Calculated properties

At the HSEsol level, BaCdOTe (space group P63mc) shows a calculated direct band gap of 2.50 eV, a calculated SOC-corrected band gap of 2.21 eV, a D_calc of 5.98 g/cc and an energy relative to the most stable decomposition products of -50 meV/atom.

At the HSE06+D3 level, BrClO₄ (space group No. 4) shows a calculated direct band gap of 3.95 eV, a D_calc of 2.76 g/cc and an energy relative to the most stable decomposition products of 288 meV/atom.